{"formula": "ordered Hf0.75Zr0.25O2", "sg": "P-42m", "case": "-0.5% equibiaxial strain in (001)", "xc": "PBE0@PBE", "calculated min. direct gap [eV]": 7.249}
{"formula": "SiTeO4", "sg": "Cmmm", "case": "under 15 GPa", "xc": "PBE+D3(BJ)", "calculated min. direct gap [eV]": 0.886}
{"formula": "Au4NF", "sg": "P-43m", "case": "under 5 GPa", "xc": "B3LYP", "calculated min. direct gap [eV]": 1.188}
{"formula": "CdZnS2", "sg": "P3m1", "case": "+1% biaxial strain in the (0001) plane", "xc": "mBJ", "calculated min. direct gap [eV]": 2.904}